DFT results

1. elementary step H2O* → OH* + H* on Si-terminated MoSi2(10-11) (hexagonal phase): rev-vdW-DF2 O-H distance in the transition state (breaking bond) 1.33 Å, magnitude of the transition state's imaginary frequency (rigid slab) 1269 cm-1, net Bader charge on the adsorbate in the transition state -0.52 e, zero-point correction to the forward barrier -0.16 eV
2. the gas-phase dissociation GeH2(CF3) → GeH2 + CF3: PBE0-D3(BJ)//ωB97X-D3(BJ) (remark: not checked against measurements) bond dissociation energy at 0 K 2.07 eV
3. a-SiO2 (4.1 OH/nm²), reaction O-H* + MoOF4 → O-MoOF3* + HF at a full inhibitor layer of acetic acid (bound by AcOH + OH* → C2H3O2* + H2O; 3.4 per nm²), less one molecule per cell,, slab cell with a surface area of 1.45 nm²: r2SCAN+rVV10 (remark: not checked against measurements; one patch of a glass that a learned potential made; the slab has a lower form) transition-state energy (relative to the separated reactants) 0.04 eV, activation barrier (from the adsorbed state) 1.13 eV, shift of the transition-state energy by the inhibitor (inhibited less uninhibited surface, each at its best site) 0.63 eV, reaction energy (from the separated reactants to the adsorbed products) -0.80 eV, reaction energy (from the separated reactants to the separated products) 0.00 eV
4. electron-impact fragmentation of NiCl(OH) gas into the cation Ni(OH)⁺ and the atomic anion Cl⁻: r2SCAN-D4//ωB97X-D3(BJ) (remark: not checked against measurements) thermochemical threshold energy at 0 K 9.21 eV
5. Σ17(334)[1-10] symmetric tilt interface in a bicrystal of fcc Au: r2SCAN meta-GGA (remark: this method missed its lab check; a lower structure may exist; may depend on the cell's size) grain boundary energy 0.255 J/m², excess volume per area 0.27 Å
6. gas-phase reaction BiI2 → BiI + I: a collision-limit estimate on ωB97M-V//PBE0-D3(BJ) (remark: not checked against measurements; spin-orbit coupling is treated only roughly) log10 of an upper bound on the high-pressure rate constant in s⁻¹ (200 °C) -0.9, log10 of an upper bound on the high-pressure rate constant in s⁻¹ (300 °C) 1.9, log10 of an upper bound on the high-pressure rate constant in s⁻¹ (400 °C) 3.8
7. Co at the Mo/TaN coincidence phase boundary, (110) plane of Mo against the Ta-terminated (0001) plane of WC-type TaN, Γ = 1/1.05 atoms/nm², 15:14 interface supercell, twisted by 0.4°, TaN lattice strained 1.4% and -0.7%: r2SCAN meta-GGA (remark: not checked against measurements; an idealized interface, with no sites tried inside the TaN) segregation energy from a substitutional site in bulk Mo (negative if bound) (most stable site) -0.33 eV
8. low-density a-InGaZnO4 model with ρ = 5.53 g·cm⁻³, O atom (bonded to 1 Ga and 2 Zn; 3.88 Å from the defect) at an O vacancy (charge +2; the missing O was bonded to 1 In, 1 Ga and 2 Zn; nearest metals Ga at 2.4 Å, In at 2.5 Å, Zn at 2.5 Å, Zn at 2.8 Å and Ga at 3.2 Å): LAK on r2SCAN geometries (remark: such values missed their lab check; a learned potential made the glass) quadrupole coupling C_Q of ¹⁷O 4.63 MHz
9. rutile TiO2 with 1 Al for Ti and 1 Ta for Ti in 8 formula units, lowest arrangement found, (110) film at -2% biaxial strain, space group Cm, the ideal rutile cell's axes a ≤ b, single domain at 0 K and fixed strain: r2SCAN+rVV10 with PBEsol's Born charges and ε∞ (remark: this method missed its lab check; for one orientation of the dopants; the cell is polar, so this may be a frozen ferroelectric's response; undoped rutile TiO2 comes out much too soft) permittivity between fields of ±1 MV/cm (normal to the film) 103, polarization induced by 1 MV/cm (normal to the film, in the stiffer sense) 8.43 μC/cm², energy density stored at 1 MV/cm (normal to the film, in the stiffer sense) 4.09 J/cm³
10. SiF3CH3* → CH3* + SiF3* on Si-terminated C54-TiSi2(111): harmonic transition-state theory on RPBE//rev-vdW-DF2 log10 of the backward rate constant in s⁻¹ (300 °C, per site at unit coverages) -0.3, log10 of the reaction probability per collision from the gas (300 °C) -21.4
11. F/Si(100)-(2×1) with F-Si-Si-F dimers, etch step (*Si)SiF3 + H2O(g) → *SiH + SiF3(OH)(g) (H2O breaking the last Si-Si back bond; once the site has reacted with 2 F2), 1.18 nm² slab model: r2SCAN+rVV10 (remark: this method missed its lab check on barriers; a higher saddle may lie on the way; the saddle covers only a later part of the step) activation barrier (from the adsorbed state) 0.74 eV, transition-state energy (relative to the separated reactants) 0.32 eV, overall barrier (largest rise from any state to a later one, desorption included) 0.74 eV
12. a-Al2O3 (7.2 OH/nm²), reaction O-H* + BuCHCH2 → O-(BuCHCH2·H)* (BuCHCH2 = 1-hexene), 10 Pa gas pressure, 1.11 nm² cell: transition-state theory on optB88-vdW//r2SCAN+rVV10 (remark: r2SCAN+rVV10 missed its lab check on sticking probabilities; one patch of a glass that a learned potential made; the product can fall back, so it assumes a further step that takes 1 s; the slab has a lower form) log10 of the net rate per site in s⁻¹, ignoring competing reactions (150 °C) -8.8, log10 of the net rate per site in s⁻¹, ignoring competing reactions (250 °C) -7.5, log10 of the net rate per site in s⁻¹, ignoring competing reactions (350 °C) -7.8, log10 of the net rate per site in s⁻¹, ignoring competing reactions (450 °C) -8.8
13. L12 TiPt3: DFT (PBEsol) lattice constant a 3.899 Å [lab value: a = 3.898 Å (L1_2, 298 K)]
14. TiPdGe [Pnma], after r2SCAN structural relaxation, unit cell with b < a < c: r2SCAN meta-GGA (remark: its Fermi surface is small, so slight doping could change this greatly) product ρλ of resistivity and mean free path (constant mean free path, along a) 194 ×10⁻¹⁶ Ω m², product ρλ of resistivity and mean free path (constant mean free path, along b) 127 ×10⁻¹⁶ Ω m², product ρλ of resistivity and mean free path (constant mean free path, along c) 170 ×10⁻¹⁶ Ω m², product ρλ of resistivity and mean free path (constant mean free path, from the conductivity's mean over directions) 159 ×10⁻¹⁶ Ω m²
15. I⁻ formation from gas-phase LiI by electron attachment with loss of atomic Li: CCSD(T)//ωB97X-D3(BJ) (remark: not checked against measurements) thermochemical threshold energy at 0 K 0.55 eV
16. a-HfO2 (6.7 OH/nm²), O atom (bonded to H and C; donating an H bond to O) of intact adsorbed acetic acid, adsorbed at an areal density of 0.84/nm²: HSE06 ΔSCF on r2SCAN+rVV10 geometries (remark: not checked against measurements; one small patch, and a learned potential made the glass) core-level O 1s binding-energy shift (relative to O bonded to H and C in gaseous AcOH) -1.88 eV
17. the reaction CH3I* → CH3* + I* on Mo(111): rev-vdW-DF2 (remark: not checked against measurements) reaction energy (each species adsorbed separately) -2.15 eV
18. aqueous species Co(C2H3N3)2(H2O)4²⁺, octahedral, quartet, ligand bound by 2 ring N, protonated at ring N ×2; ligand, in any protonation state: 1,2,4-triazole: B3LYP-D4/C-PCM with no outer waters O-H bond length of the most positive H 0.971 Å, zero-point energy 584.6 kJ/mol, coordination number of Co 6
19. interstitial H in amorphous In-Zn oxide (In:Zn = 1:1), 162-atom sample no. 3: HISS (remark: a learned potential made the glass; the activation energy is too high, to judge by measurements) long-range migration barrier from the deepest site (charge +1) 1.35 eV
20. aqueous equilibrium [Al(SO4)(H2O)5]⁺ + SO4²⁻ ⇌ [Al(SO4)2(H2O)4]⁻ + H2O, ligand, in any protonation state: sulfate: PBE0-D3(BJ)/SMD//B3LYP-D4 with no outer waters (remark: the same calculation in ωB97M-V/SMD missed its lab check; the method's mean absolute error on like measurements is 8.8 log units) log10 of the binding constant at 25 °C 14.3
21. Co (0001), bare, reaction CoCp2 → Co(C5H5)* + C5H5* (CoCp2 = bis(cyclopentadienyl)cobalt) at a full inhibitor layer of aniline (bound by aniline → C6H6N* + ½ H2; 2.0 per nm²), slab cell with a surface area of 1.47 nm²: optB88-vdW//r2SCAN+rVV10 (remark: not checked against measurements; a surface atom is drawn up, over an unknown barrier; from a constrained structure, not a true saddle; the true top may be higher) transition-state energy (relative to the separated reactants) 1.72 eV, shift of the transition-state energy by the inhibitor (inhibited less uninhibited surface, each at its best site) 2.55 eV
22. Ru(CH3C(CH2)C(CH2)CH2)(CO)3(ads) on RuAl(100) (Al termination): rev-vdW-DF2 (remark: some starts fell apart, so it may be short-lived) shortest bond from adsorbate Ru to surface Al 2.68 Å, shortest bond from adsorbate C to surface Al 2.09 Å, longest C-C bond length within the adsorbate 1.52 Å, longest Ru-C bond length within the adsorbate 2.37 Å, C-O bond length within the adsorbate 1.17 Å
23. thermal ALD of Rh on Rh(111) from Rh(EtCp)(cod), then NH3, then H2, doses: 10 Pa for 2 s then 100 Pa for 10 s then 100 Pa for 10 s, with 5 s purges, cod: 1,5-cyclooctadiene: a mean-field microkinetic model on rev-vdW-DF2 (worse than guessing on published processes) (remark: this model missed its lab check; the model has no sink for the precursor's carbon, so any that stays limits growth; rests on which adsorbates are assumed to crowd each other; the precursor may go on decomposing, so the real window may end far lower; the film may be impure; the window has gaps) lowest temperature of the ALD window (scanned from 50 to 400 °C) 275 °C
24. HI adsorbed on Cu(111): rev-vdW-DF2 (remark: this method missed its lab check on binding energies) harmonic free energy of adsorption at 10 Pa (200 °C) 0.66 eV, harmonic free energy of adsorption at 10 Pa (300 °C) 0.86 eV, harmonic free energy of adsorption at 10 Pa (400 °C) 1.05 eV